Simulation summary

SnAg3Au3In5 [#156]
functional: r2SCAN
crystallographic density D_x: 9.793 g/cc
mean nearest-neighbor separation: 2.895 Å
⟨d_NN⟩ (Sn site, 15-fold coordination): 3.301 Å